compound & space group & case & method & remark & result \\
\hline
MgI2O6 & P2_1 & F-for-O substitution (FO) (site 1 of 6), 8.33% F & GGA-PBEsol & - & total magnetic moment per cell 1 Bohr magnetons; highest spin moment of any atom 0.153 Bohr magnetons \\
BaSr2Ti3O9 & P-3m1 & F substituting for O (site 2 of 2), 1 in 18 & GGA-PBE & doubtful & total magnetic moment per cell 0.115 Bohr magnetons; highest spin moment of any atom 0.027 Bohr magnetons \\
ordered In0.4Ga0.6As & P1 & neutral As self-interstitial (As_i), 30-atom cell & GGA-PBEsol & doubtful: the moment doesn't fit the electron count, so bands are partly filled on this k-mesh & total magnetic moment per cell 0.779 Bohr magnetons; highest spin moment of any atom 0.188 Bohr magnetons \\
SrPbTi2O6 & P4mm & Ta-for-Ti substitution (TaTi), 25% Ta & MS2 & doubtful: the moment doesn't fit the electron count, so bands are partly filled on this k-mesh & total magnetic moment per cell 0.649 Bohr magnetons; highest spin moment of any atom 0.183 Bohr magnetons \\
CdPtF6 & R-3 & neutral vacancy on the F sublattice (VF), 32-atom cell & GGA-PBEsol & - & total magnetic moment per cell 1 Bohr magnetons; highest spin moment of any atom 0.422 Bohr magnetons \\
Sn4S5Se2Te & Cm & As-for-Se substitution (AsSe), 1 in 4 & GGA-PBE & doubtful & total magnetic moment per cell 0.287 Bohr magnetons; highest spin moment of any atom 0.074 Bohr magnetons \\
graphite (C) & P63/mmc & neutral C vacancy (site 2 of 2), 36-atom cell & rev-vdW-DF2 & doubtful: the moment doesn't fit the electron count, so bands are partly filled on this k-mesh & total magnetic moment per cell 0.833 Bohr magnetons; highest spin moment of any atom 0.135 Bohr magnetons \\
Hg2Zn3S2Se3 & Cm & Al-for-Hg substitution (AlHg) (next to 3 S and 1 Se), 1 in 6 & GGA-PBEsol & doubtful: the moment doesn't fit the electron count, so bands are partly filled on this k-mesh & total magnetic moment per cell 0.552 Bohr magnetons; highest spin moment of any atom 0.046 Bohr magnetons \\
TaNbO5 & Pmc2_1 & neutral vacancy on the Ta sublattice (VTa), 28-atom cell & RPBE & - & total magnetic moment per cell 4.995 Bohr magnetons; highest spin moment of any atom 1.154 Bohr magnetons \\
ordered PbS0.5Se0.5 & R-3m & P-for-S substitution (PS), 25% P & MS2 & doubtful & total magnetic moment per cell 0.282 Bohr magnetons; highest spin moment of any atom 0.037 Bohr magnetons \\
KVH3 & Pm-3m & Mo-for-vanadium substitution (Mo_V), 1 in 8 & r²SCAN & - & total magnetic moment per cell 1 Bohr magnetons; highest spin moment of any atom 2.647 Bohr magnetons \\
MgCdSe2 & P3m1 & P substituting for Se (next to 1 Cd and 3 Mg), 25% P & GGA-PBEsol & doubtful & total magnetic moment per cell 0.150 Bohr magnetons; highest spin moment of any atom 0.121 Bohr magnetons \\
ordered AlP0.75Sb0.25 & R3m & Ge-for-P substitution (GeP) (site 1 of 3), 1 in 12 & HSE & doubtful & total magnetic moment per cell 1 Bohr magnetons \\
NaLiNb2O6 & R3 & Hf-for-Nb substitution (HfNb) (site 1 of 2), 1 in 8 & WC & doubtful & total magnetic moment per cell 0.003 Bohr magnetons; highest spin moment of any atom 0.000 Bohr magnetons \\
CdZn5O6 & P3m1 & P substituting for O (site 4 of 6), 1 in 18 & DFT-LDA & - & total magnetic moment per cell 1 Bohr magnetons; highest spin moment of any atom 0.541 Bohr magnetons \\
YSc2N3 & P-3m1 & C-for-N substitution (CN) (site 3 of 3), 16.7% C & PW91 & doubtful & total magnetic moment per cell 0.005 Bohr magnetons; highest spin moment of any atom 0.002 Bohr magnetons \\